DFT (r2SCAN) gives Ta$_4$SnB$_3$ [P6$_3$/mmc] a C$_{abs}$/V of a small sphere in water (400–700 nm) of 11 μm²/μm³ and a C$_{abs}$/V of a small sphere in water (700–1350 nm) of 5.1 μm²/μm³. DFT (r2SCAN) predicts that CrFe$_3$ [Pm-3n] has a C$_{abs}$/V of a small sphere in water (400–700 nm) of 11 μm²/μm³ and a C$_{abs}$/V of a small sphere in water (700–1350 nm) of 2.7 μm²/μm³. DFT (r2SCAN) predicts that Sr$_2$MgAg$_2$Zn [Ibam] has a C$_{abs}$/V of a small sphere in water (400–700 nm) of 31 μm²/μm³ and a C$_{abs}$/V of a small sphere in water (700–1350 nm) of 4.3 μm²/μm³. DFT (r2SCAN) gives TbPdTl [P-62m] a C$_{abs}$/V of a small sphere in water (400–700 nm) of 15 μm²/μm³ and a C$_{abs}$/V of a small sphere in water (700–1350 nm) of 6.0 μm²/μm³.